First-principles data

With DFT (PBEsol), we obtain for tetragonal Sc$_4$HfTiIn$_6$ intermetallic (I4/mmm) (+1.5% biaxial strain parallel to (001)) a near-E$_F$ spin polarization of 13.20 %, a largest local magnetic moment (spin contribution) of 0.340 μ_B, a strain-induced change in total energy of 3.236 meV atom⁻¹ and a direction-averaged in-plane stress σ$_{ip}$ (positive for tension) of 1.642 GPa. Calculations on cubic thallium vanadium fluoride (Tl$_2$VF$_6$) (Fm-3m) (+1.6% axial strain along [111] at fixed cross-section) with DFT (PBEsol) yield a near-E$_F$ spin polarization of 100 %, a largest local magnetic moment (spin contribution) of 0.832 μ_B, a strain-induced change in total energy of 0.419 meV atom⁻¹ and a uniaxial stress (tension positive) of 0.446 GPa. Calculations on tetragonal FePdPt$_2$ intermetallic (P4/mmm) (uniaxial [110] strain of -0.75%) with HSE06 hybrid DFT (remark: doubtful) yield a near-E$_F$ spin polarization of -32.05 %. Calculations on tetragonal CoPt$_8$ intermetallic (I4/mmm) (10 GPa) with r2SCAN meta-GGA yield a near-E$_F$ spin polarization of -17.98 % and a largest local magnetic moment (spin contribution) of 2.308 μ_B. With r2SCAN meta-GGA, we obtain for orthorhombic La$_2$Co$_5$NiCu$_4$ intermetallic (Cmmm) a near-E$_F$ spin polarization of -40.67 %, a largest local magnetic moment (spin contribution) of 1.729 μ_B and a ΔE$_{mix}$ vs. P6/mmm LaNi$_3$Cu$_2$ and P6/mmm LaCo$_3$Cu$_2$ of 8.838 meV atom⁻¹. Calculations on Ni2Ta4S7O5 (Amm2) with optB88-vdW (remark: doubtful) yield a near-E$_F$ spin polarization of -15.37 %. Calculations on V5Fe3 (Cmmm) with r2SCAN meta-GGA (remark: doubtful) yield a near-E$_F$ spin polarization of 21.31 % and a largest local magnetic moment (spin contribution) of 2.341 μ_B. Calculations on tetragonal cobalt palladium copper nitride (CoPdCu$_2$N) (P4/mmm) (-3% biaxial strain parallel to (001)) with SCAN+rVV10 yield a near-E$_F$ spin polarization of -79.15 %, a largest local magnetic moment (spin contribution) of 1.621 μ_B and a direction-averaged in-plane stress σ$_{ip}$ (positive for tension) of -12.66 GPa. With TM, we obtain for MnNbAl (P63/mmc) a near-E$_F$ spin polarization of -10.85 % and a largest local magnetic moment (spin contribution) of 2.750 μ_B. Calculations on orthorhombic LaCo$_2$NiCu$_2$ intermetallic (Cccm) with r2SCAN meta-GGA yield a near-E$_F$ spin polarization of -41.94 %, a largest local magnetic moment (spin contribution) of 1.667 μ_B and a ΔE$_{mix}$ vs. P6/mmm LaNi$_3$Cu$_2$ and P6/mmm LaCo$_3$Cu$_2$ of 25.37 meV atom⁻¹. Calculations on cubic Pt$_6$AuMn intermetallic (Fm-3m) with SCAN (remark: not the ground state) yield a near-E$_F$ spin polarization of -11.89 % and a largest local magnetic moment (spin contribution) of 4.122 μ_B. Calculations on orthorhombic EuMg$_2$Au intermetallic (Cmcm) with DFT (PBEsol) yield a near-E$_F$ spin polarization of 52.96 %, a Hill-averaged shear modulus G$_H$ of 24.24 GPa, an E$_{Hill}$ of 62.24 GPa, a largest local magnetic moment (spin contribution) of 6.795 μ_B, a VRH Poisson's ratio of 0.284 and a polycrystalline longitudinal sound velocity of 3.402 km s⁻¹. With HSE06 hybrid DFT, we obtain for hexagonal ErPt$_5$ intermetallic (P6/mmm) a near-E$_F$ spin polarization of -0.53 % and a largest local magnetic moment (spin contribution) of 2.996 μ_B. With optB88-vdW, we obtain for Y2MoO2 (I4/mmm) (remark: not the ground state; doubtful) a near-E$_F$ spin polarization of -60.58 %. With DFT (PBEsol), we obtain for monoclinic Ni$_2$Cl$_5$F$_3$ (Cm) (fixed Pd$_2$Cl$_5$F$_3$ cell) (remark: doubtful) a near-E$_F$ spin polarization of 43.37 %. With DFT (PBEsol), we obtain for trigonal barium iridium palladium oxide (BaIrPdO$_6$) (P312) (-2.4% biaxial strain parallel to (0001)) a near-E$_F$ spin polarization of 12.82 %, a largest local magnetic moment (spin contribution) of 1.060 μ_B, a strain-induced change in total energy of 9.716 meV atom⁻¹ and a direction-averaged in-plane stress σ$_{ip}$ (positive for tension) of -4.579 GPa. Calculations on cubic TaCoCu$_4$ intermetallic (F-43m) (fixed TaIrCu$_4$ cell) with r2SCAN meta-GGA yield a near-E$_F$ spin polarization of 0.51 % and a largest local magnetic moment (spin contribution) of 1.675 μ_B. Calculations on FeGeO3 (Pmma) (on the lattice of CuGeO3) with rVV10 yield a near-E$_F$ spin polarization of -90.54 % and a largest local magnetic moment (spin contribution) of 3.451 μ_B. With HSE06 hybrid DFT, we obtain for rhombohedral BaIr intermetallic (R-3m) (6 GPa) (remark: doubtful) a near-E$_F$ spin polarization of -27.08 %. Calculations on cubic Ni$_7$Cu intermetallic (Fm-3m) (fixed Pd$_7$Cu cell) with HSE06 hybrid DFT yield a near-E$_F$ spin polarization of -0.16 % and a largest local magnetic moment (spin contribution) of 0.894 μ_B. Calculations on orthorhombic Co$_2$RhNi$_3$Cd$_6$ intermetallic (Immm) with r2SCAN meta-GGA (remark: doubtful: two programs disagree under PBEsol) yield a near-E$_F$ spin polarization of -13.24 %. Calculations on tetragonal Pb$_2$Fe$_2$OS$_2$F$_2$ (I4/mmm) (2 GPa) with DFT (PBEsol) (remark: doubtful: two programs disagree under PBEsol) yield a near-E$_F$ spin polarization of -22.73 %. Calculations on Ti3Rh2Ag (P4/mmm) with DFT (PBEsol) yield a near-E$_F$ spin polarization of 2.24 %, a Hill-averaged shear modulus G$_H$ of 43.98 GPa, an E$_{Hill}$ of 121.1 GPa, an elastic stiffness c11 of 228.4 GPa, an elastic stiffness c12 of 109.9 GPa and an elastic stiffness c13 of 153.0 GPa. With rev-vdW-DF2, we obtain for Cr2Ni5Pt (I4/mmm) (remark: doubtful) a near-E$_F$ spin polarization of 61.66 %.